First-principles data

hybrid DFT (HSE06) run on Nb2Mn3Al [P63/mmc] finished: magnetic moment = 1.4 μB per atom
DFT (r2SCAN) run on CoCu5Ni4(100) [C2/m, No. 12], 6.2 Å thick layer finished: magnetic moment = 0.4 μB per atom
DFT (PBEsol) run on Cr3Rh7(110) [C2/m, No. 12], 14.4 Å thick layer (remark: not the ground state) finished: magnetic moment = 0.5 μB per atom
MGGAC run on HfFeRhAl [F-43m], (110) surface, 10.8 Å film finished: magnetic moment = 0.2 μB per atom
BEEF-vdW run on Co2PdSc3 [P4/mmm, No. 123] finished: magnetic moment = 0.2 μB per atom
r2SCAN+rVV10 run on ClCoF [P21/m, No. 11] finished: magnetic moment = 1.0 μB per atom
HISS run on CoIr(10-10) [P-3m1, No. 164], 4.6 Å thick layer finished: magnetic moment = 1.5 μB per atom
DFT (r2SCAN) run on Ni7Pt3(100) [C2/m, No. 12], 12.8 Å thick layer finished: magnetic moment = 0.7 μB per atom
hybrid DFT (HSE06) run on Fe3La2(10-10) [P-3m1, No. 164], 3.5 Å thick layer finished: magnetic moment = 1.1 μB per atom
DFT (r2SCAN) run on RuRhCo2Ni [Cm] finished: magnetic moment = 1.2 μB per atom
HSEsol run on Cr7Ge2MnSi2W4 [Fmm2, No. 42] finished: magnetic moment = 0.8 μB per atom
DFT (r2SCAN) run on Ga2O7V2(010) [C2/m, No. 12], 8.5 Å thick layer finished: magnetic moment = 0.2 μB per atom
HISS run on F6KMnV(11-20) [P312, No. 149], 5.5 Å thick layer finished: magnetic moment = 0.8 μB per atom
PBEsol+SOC run on Al4Co3Mn [P4/mmm, No. 123] finished: magnetic moment = 0.2 μB per atom
DFT (PBEsol) run on F4LiMn(001) [P21/c, No. 14], 13.1 Å thick layer finished: magnetic moment = 0.7 μB per atom
HISS run on Fe3Al2Si [P63/mmc] finished: magnetic moment = 1.1 μB per atom
hybrid DFT (HSE06) run on Ir4Co, (0001) film, about 11 Å thick ({111} on the underlying cubic axes), with Pt for the outermost Ir finished: magnetic moment = 0.1 μB per atom
hybrid DFT (HSE06) run on B4MnNbTa(010) [Imm2, No. 44], 6.4 Å thick layer finished: magnetic moment = 0.4 μB per atom
DFT (r2SCAN) run on FeAu4, (101) film, about 8 Å thick ({551} on the underlying cubic axes), with Cu for the outermost Au finished: magnetic moment = 0.6 μB per atom
DFT (PBEsol) run on Co2Cu3Ni2 [C2/m, No. 12] finished: magnetic moment = 0.6 μB per atom
DFT (r2SCAN) run on HgMnSe2 [R-3m, No. 166] finished: magnetic moment = 0.8 μB per atom
DFT (r2SCAN) run on Fe4NiPt, film, in (110) orientation,, ca. 8 Å thick, in the ordered crystal's own setting finished: magnetic moment = 2.2 μB per atom
DFT (PBEsol) run on Fe2PtPd [P4/mmm], (110) surface, 7.6 Å film finished: magnetic moment = 1.7 μB per atom
DFT (PBEsol) run on Ag3F7Mn [Cm, No. 8] finished: magnetic moment = 0.3 μB per atom
TM run on Sc3Zr3MnSb2 [P-62m] finished: magnetic moment = 0.2 μB per atom
hybrid DFT (HSE06) run on Co3Ni [Pm-3m, No. 221] (remark: doubtful: the cells may be in different spin or electronic states, so their differences needn't come from the stated change) finished: magnetic moment = 1.5 μB per atom
DFT (PBEsol) run on FeIr4Ru(110) [Pmmm, No. 47], 8.7 Å thick layer finished: magnetic moment = 0.4 μB per atom
hybrid DFT (HSE06) run on BiFeO6Pb2(010) [C2/m, No. 12], 8.5 Å thick layer (remark: not the ground state) finished: magnetic moment = 0.4 μB per atom
SOGGA run on CrI6LiRb2, film, in (10-10) orientation,, thickness ≈ 14 Å, indices referred to the ordered cell, Br substituted for the outermost I finished: magnetic moment = 0.3 μB per atom
hybrid DFT (HSE06) run on CdCrIO6 [P312, No. 149] (remark: not the ground state) finished: magnetic moment = 0.3 μB per atom
WC run on Co3PdNi3 [I4mm], (100) surface, 6.3 Å film finished: magnetic moment = 1.1 μB per atom
HISS run on Br2OV [Immm, No. 71], 2D sheet, 3 ML finished: magnetic moment = 0.2 μB per atom